compound  symmetry  functional  result
stibnite Sb2S3  Pnma  perturbation theory (r2SCAN)  electronic permittivity, as AMSET was given it 11.2
Ca<sub>2</sub>(O<sub>2</sub>)F<sub>2</sub>(11-1) slab  C2/m  r2SCAN+rVV10  surface energy 0.69 J/m2